DFT results

crystal	symmetry	system	functional	result
CdHg2Te3	Imm2, orthorhombic	(010) in-plane biaxial strain of -3%	PBEsol	maximum first-shell Te–neighbour separation r_max 2.803 Å; strain component in the direction normal to (010) 2.989 %
ordered InTe0.5S0.5	Ima2, orthorhombic	(001) in-plane biaxial strain of -2.4%	PBEsol	maximum first-shell Te–neighbour separation r_max 2.814 Å; strain component in the direction normal to (001) 2.212 %
AuNaTe4	P2/c, monoclinic	under an applied pressure of 4 GPa	r2SCAN	maximum first-shell Te–neighbour separation r_max 2.760 Å; volumetric strain -14.36 %
MoRuSe2Te2	P2/m, monoclinic	under an applied pressure of 4 GPa	PBE	maximum first-shell Te–neighbour separation r_max 2.850 Å; volumetric strain -3.736 %
ordered ZrS1.5Te0.5	Pmn21, orthorhombic	(010) in-plane biaxial strain of -1%	rev-vdW-DF2	maximum first-shell Te–neighbour separation r_max 2.963 Å; strain component in the direction normal to (010) 0.696 %
ordered W0.25Mo0.75Te2	Pmm2, orthorhombic	(010) in-plane biaxial strain of -1%	rev-vdW-DF2	maximum first-shell Te–neighbour separation r_max 2.732 Å; strain component in the direction normal to (010) 0.514 %
Hg3ZnSe2TeS	Pm, monoclinic	(001) in-plane biaxial strain of -1%	PBEsol	maximum first-shell Te–neighbour separation r_max 2.746 Å; strain component in the direction normal to (001) 0.905 %
BeGeCTe	I212121, orthorhombic	-2.4% [100] uniaxial strain	r2SCAN	maximum first-shell Te–neighbour separation r_max 2.592 Å; mean ε_trans 0.843 %
ordered GeSe0.75Te0.25	Pm, monoclinic	(001) in-plane biaxial strain of -2.4%	r2SCAN+rVV10	maximum first-shell Te–neighbour separation r_max 2.787 Å; strain component in the direction normal to (001) 1.220 %
MnCoTe2	Pmma, orthorhombic	-	PBEsol	maximum first-shell Te–neighbour separation r_max 2.694 Å
BaNiSTe	Pmm2, orthorhombic	under an applied pressure of 2 GPa	PBEsol	maximum first-shell Te–neighbour separation r_max 2.511 Å; volumetric strain -3.471 %
BiSbTe3	P2/m, monoclinic	+1% [010] uniaxial strain	PBE+D3(BJ)	maximum first-shell Te–neighbour separation r_max 3.216 Å; mean ε_trans -0.335 %
Ge3Sc2Se3Te3	C2/m, monoclinic	under an applied pressure of 1 GPa	PBE	maximum first-shell Te–neighbour separation r_max 3.013 Å; volumetric strain -1.980 %
InGaSeTe	Ima2	-1.2% biaxial strain in the (001) plane	r2SCAN	maximum first-shell Te–neighbour separation r_max 2.826 Å; strain component in the direction normal to (001) 1.542 %
Te2V2O9	Fdd2, orthorhombic	(001) in-plane biaxial strain of -1.5%	PBEsol	maximum first-shell Te–neighbour separation r_max 1.937 Å; strain component in the direction normal to (001) 1.069 %
NbPtSe2Te2	P2/m	at 0.5 GPa	PBE+D3(BJ)	maximum first-shell Te–neighbour separation r_max 2.768 Å; volumetric strain -1.218 %
InCuOTe	Pmm2, orthorhombic	under an applied pressure of 0.5 GPa	PBEsol	maximum first-shell Te–neighbour separation r_max 2.794 Å; volumetric strain -0.721 %
Sn2CTe6	C222, orthorhombic	under an applied pressure of 2 GPa	PBE	maximum first-shell Te–neighbour separation r_max 2.808 Å; volumetric strain -9.458 %
AgCd2FeTe4	Cm, monoclinic	(001) in-plane biaxial strain of +3%	PBE	maximum first-shell Te–neighbour separation r_max 2.906 Å; strain component in the direction normal to (001) -3.666 %
BiSb5Te9	Cm, monoclinic	(001) in-plane biaxial strain of +2.4%	PBE+D3(BJ)	maximum first-shell Te–neighbour separation r_max 3.225 Å; strain component in the direction normal to (001) -2.581 %
ordered Sb2Se1.5Te1.5	C2/m, monoclinic	under an applied pressure of 1.5 GPa	PBE+D3(BJ)	maximum first-shell Te–neighbour separation r_max 3.065 Å; volumetric strain -3.443 %
HgZn4Se4Te	Imm2	+2.4% biaxial strain in the (001) plane	PBE	maximum first-shell Te–neighbour separation r_max 2.655 Å; strain component in the direction normal to (001) -2.892 %
Ag2In2SeTe3	C2, monoclinic	(001) in-plane biaxial strain of +1.2%	PBEsol	maximum first-shell Te–neighbour separation r_max 2.810 Å; strain component in the direction normal to (001) -1.471 %
MnOTe	Imm2, orthorhombic	(001) in-plane biaxial strain of -2%	PBEsol	maximum first-shell Te–neighbour separation r_max 2.678 Å; strain component in the direction normal to (001) 1.673 %